Calculated properties

Compound & Symmetry & Case & Theory & Remark & Result \\
\hline
4H-SiC & P63mc & W on Si's site, in its lowest form at each charge & HSE & not checked against measurements & formation energy relative to the unstrained crystal at -1.5% hydrostatic volume strain, charge +1, Fermi energy at the valence band edge 141 meV; formation energy relative to the unstrained crystal at +1.5% hydrostatic volume strain, charge +1, Fermi energy at the valence band edge -136 meV; strain-induced shift in formation energy under -2% in-plane biaxial strain on (001), q = +1, E$_F$ = E$_{VBM}$ 491 meV; strain-induced shift in formation energy under +2% in-plane biaxial strain on (001), q = +1, E$_F$ = E$_{VBM}$ -327 meV; change in defect formation energy at -1% strain under uniaxial stress along [100] for charge state +1, most favorable orientation, Fermi level at the VBM 128 meV; change in defect formation energy at +1% strain under uniaxial stress along [100] for charge state +1, most favorable orientation, Fermi level at the VBM -63 meV \\
single-layer Ga$_2$S$_3$ with an α-In$_2$Se$_3$-type structure & - & at +4% biaxial strain, in a form that is polar, but stacked as AbBaC, on the polar form's lattice & r2SCAN+rVV10 & not checked against measurements & energy relative to the polar phase 3.25 meV per 5-atom cell \\
non-crystalline Al$_2$O$_3$ with 7.2 surface OH groups per square nanometer & - & full inhibitor layer of benzenethiol (bound by PhSH + OH* → C6H5S* + H2O), 1.11 nm² cell, 2.7 molecules per nm² & rev-vdW-DF2//r2SCAN+rVV10 & r2SCAN+rVV10 missed its lab check on layers' densities and losses; one patch of a glass that a learned potential made; the full layer is unfavourable at 200 °C and 100 Pa; the slab has a lower form & mean ΔE$_{rxn}$ per molecule 0.04 eV; reaction energy of putting back the most weakly held molecule 0.31 eV \\
otherwise H-covered Si(001)-2×1 & - & band of the Si-H stretch of SiH bonded to Ge and two Si (one mode per cell) at the reacting site after the step GeH4(g) → GeH3* + H* (at the two atoms of one dimer (bare Si and bare Ge)), 2.4 nm² cell & GGA-PBEsol & not checked against measurements; the product may have lower forms; rough, from few k-points & per-cell infrared absorption intensity summed over x and y in the surface plane 56 km/mol \\
*NC(O)O → *NCO + *O over Cu(111) & - & - & r2SCAN+rVV10//rev-vdW-DF2 & not checked against measurements & reaction energy with each species adsorbed separately -1.03 eV \\
the reaction ScCp2Cl* + AlCl3* → ScCp2* + AlCl4* on Al/Sc-terminated Al3Sc(111) & - & - & r2SCAN+rVV10//rev-vdW-DF2 & the same calculation in rev-vdW-DF2 missed its lab check; further bonds break past the saddle; the top lies below the separated reactants or products & barrier height from the separately adsorbed reactants 0.53 eV \\
titanium carbide & #225 & one B atom captured by the Ti monovacancy & PBEsol on rescaled r2SCAN geometries & not checked against measurements; the lone vacancy reconstructs, with host C displaced off the lattice sites & log10 of the vacancy-to-host-atom ratio at which half of the boron is trapped at 100 °C -35.8; log10 of the vacancy-to-host-atom ratio at which half of the boron is trapped at 400 °C -20.2; log10 of the vacancy-to-host-atom ratio at which half of the boron is trapped at 800 °C -13.0 \\
α-cristobalite SiO2(101) with 4.9 single silanols per nm² & - & band of the bend of HfH bonded to five C, N and O (mixed with the torsion of OH bonded to Si; one mode per cell) at the reacting site after the step O-Hf(C5H5)(NMe2)2* → O-HfH(C5H5)(NMe2)* + MeN=CH2 (earlier: HfCp(NMe2)3 binds at O-H and loses NMe2 as HNMe2), 1.6 nm² cell & r2SCAN+rVV10 & the product may have lower forms & weight of the assigned motion in the band 59 % \\
reaction RuCp2(g) + 2 HCHO(g) → Ru(s) + 5 C2H2(g) + 2 CO(g) + 2 H2(g) & - & - & rev-vdW-DF2 & this method missed its lab check, putting depositions too far uphill & ZPE-uncorrected reaction energy (electronic energies only) 11.38 eV; Δ$_r$G at 200 °C, p$_i$ = 1 bar for every gas 6.02 eV; Δ$_r$G at 300 °C, p$_i$ = 1 bar for every gas 5.07 eV; Δ$_r$G at 400 °C, p$_i$ = 1 bar for every gas 4.10 eV \\
clean Mo(110) surface & - & inhibitor layer of trichloro(propyl)silane (bound by Si(nPr)Cl3 → SiC3H7* + 3 Cl*), 1.54 nm² cell & optB88-vdW//r2SCAN+rVV10 & r2SCAN+rVV10 missed its lab check on layers' densities and losses; the first product reacted further & coverage at saturation, defined by site exhaustion or by further molecules gaining over 2.1 eV less than the first 2.0 molecules per nm² \\
bare (001) surface of C54-TiSi$_2$ & - & C atom (bonded to 3 H and N; one of 3 alike) of intact adsorbed NMe3, coverage 0.64 per nm² & r2SCAN ΔSCF on r2SCAN+rVV10 geometries & its lab check passed, but had no case like this; the thin slab distorts; the surface is metastable, as it has a lower form & C 1s core-level binding energy relative to E$_F$ (calibrated against one experimental peak) 286.32 eV \\
clean (100) surface of TiN & - & pyrrole adsorbed, 1.16 nm² cell & RPBE//r2SCAN+rVV10 & not checked against measurements & non-dissociative adsorption energy (negative if bound) 0.25 eV \\
amorphous InGaZnO4 & - & O atom (bonded to 2 In and 2 Zn; 3.32 Å from the defect) at an O vacancy (charge 0; the missing O was bonded to 2 In and 1 Zn; nearest metals Zn at 1.7 Å, In at 1.8 Å, In at 2.2 Å, Zn at 2.7 Å and Zn at 3.1 Å) & r²SCAN & not checked against measurements; a learned potential made the glass; with the core hole its sign may differ & O 1s BE shift (initial state only) vs. mean O BE of the defect-free film 0.59 eV; O 1s binding energy shift without final-state effects, relative to the same atom in the absence of the defect 0.00 eV \\
amorphous In-Ga-Zn oxide (In:Ga:Zn = 4:1:1) & - & H on metal at interstitial H (charge -1) & LAK on r2SCAN geometries & such values missed their lab check, which had only other elements; a learned potential made the glass; some sites aren't minima in HSE06; some sites include a lasting rearrangement of the glass; most sites probably have a lower form & size of the quadrupole coupling C_Q of ²H (mean over the 4 sites where it's bonded to 1 In and 1 Zn) 0.062 MHz \\
Si-terminated NiSi$_2$(111) with one Ni atom 0.7 Å below the surface replaced by C & - & C relaxes off the site & rev-vdW-DF2 & this method missed its lab check on pure metals; reference state: a whole plane shifted sideways, so it may depend on the slab's size & E$_{seg}$ (vs. equivalent site 3.8 Å deep, negative when this site is preferred) -0.23 eV \\
O interstitial in 1:2:1 (In:Ga:Zn) amorphous In-Ga-Zn oxide & - & - & HSE06 (relaxed in HSE06) & a learned potential made the glass; not checked against measurements, and a related check on crystals missed & standard deviation over sites of the effective correlation energy U 0.45 eV \\
otherwise hydrogen-covered germanium (001)-(2×1) surface & - & reaction Ge2H6(g) → GeH3* + GeH3* (dissociative adsorption; GeH3 goes to the Sn atom and GeH3 to the Ge atom) at the two atoms of one dimer (bare Ge and bare Sn), 2.56 nm² cell & RPBE//r2SCAN+rVV10 & not checked against measurements; other bonds change too; the product isn't quite the equation's & energy of the product relative to the separated reactants 0.31 eV \\
scandium–niobium neutral-atom pair in isolation & - & lowest electronic state found, head-on collision, by centre-of-mass energy & scalar-relativistic CCSD(T) & not checked against measurements & classical turning point at 1000 eV 0.572 angstrom \\
non-crystalline TiO$_2$ with 4.1 surface OH groups per square nanometer & - & reaction O-[C4H12NSi]* + Ru(EtCp)2 → O-Ru(EtCp)* + [C4H12NSi]EtCp* (Ru(EtCp)2 = bis(ethylcyclopentadienyl)ruthenium) at a full inhibitor layer of bis(dimethylamino)dimethylsilane (bound by SiMe2(NMe2)2 + H* → SiC4H12N* + C2H7N; 2.0 per nm²), less one molecule per cell,, 1.46 nm² cell & r2SCAN+rVV10 & an unconfirmed saddle; one patch of a glass that a learned potential made & Bader charge of the reacting O atom at the transition state -1.33 e; Bader charge of the reacting Si atom at the transition state 2.95 e; Bader charge of the reacting Ru atom at the transition state 0.77 e; Bader charge of the reacting C atom at the transition state -0.39 e \\
*CH$_3$NC(CH$_3$)NC → *CH$_2$NC(CH$_3$)NC + *H over Ni(111) & - & - & harmonic transition-state theory on r2SCAN+rVV10//rev-vdW-DF2 & the same calculation in rev-vdW-DF2 missed its lab check on barriers & base-10 logarithm of the forward reaction rate constant in s⁻¹ at 200 °C 5.2; base-10 logarithm of the forward reaction rate constant in s⁻¹ at 300 °C 6.5; base-10 logarithm of the forward reaction rate constant in s⁻¹ at 400 °C 7.4; log10 of the site-normalized backward rate constant in s⁻¹ at unit coverages, 300 °C 7.3 \\
Si$_{0.5}$Ge$_{0.5}$(100)-(2×1) with the dangling bond of each dimer atom saturated by one H & - & PH3 adsorbed, 1.22 nm² cell, gas at 10 Pa & transition-state theory on r2SCAN+rVV10 & not checked against measurements; one random arrangement of the alloy & log10 of the equilibrium site occupancy (fraction of sites) by the intact molecule at 250 °C, neglecting reactions -8.5 \\
proton forming a bond with one O atom in the 180° (21$\bar{3}$0) domain wall of wurtzite-structured ZnO & - & an IDB* with a kink every 2½ cells, whose step moves those kinks, charge +1, one defect per 89 Å² of wall & r2SCAN+rVV10 & - & shortest H bond length at the most stable site at the domain wall 0.97 angstrom; net atomic charge of H from Bader analysis, most stable site at the DW 0.55 e; shortest hydrogen bond in the energetically preferred domain 0.97 angstrom; H Bader charge in the more stable domain 0.53 e \\
amorphous Si3N4 with 4.3 NH2 and 4.3 NH per nm² & - & full inhibitor layer of trichloro(propyl)silane (bound by Si(nPr)Cl3 + H* → SiC3H7Cl2* + HCl), 1.16 nm² cell, 2.6 molecules per nm² & r2SCAN+rVV10 & one patch of a glass that a learned potential made; sensitive to the site; the slab has a lower form & mean Si-N bond length to the surface 1.69 angstrom; mean Q$_{Bader}$ of a molecule's largest adsorbed fragment 0.77 e; Δμ$_z$ of the cell relative to the uninhibited surface, with z along the outward normal and positive meaning positive end outward -0.37 e Å \\
P4mm PbTiO$_3$(001) slab between two SrO-terminated SrRuO$_3$(001) electrodes held at the same potential & - & 21 cation planes thick, ending in TiO2, cubic perovskite SrRuO3 strained to fit the film, abrupt single-domain model, at the interface that the polarization points away from & r2SCAN+rVV10 & not checked against measurements & interfacial Ti–O contact density (Ti in the film, O in the electrode) 6.6 per nm²; smallest interatomic separation between film-side Ti and electrode-side O 2.15 angstrom; mean contact distance d(Ti_film–O_electrode) 2.15 angstrom; interfacial O–Sr contact density (O in the film, Sr in the electrode) 26.6 per nm²; smallest interatomic separation between film-side O and electrode-side Sr 2.60 angstrom; mean contact distance d(O_film–Sr_electrode) 2.60 angstrom \\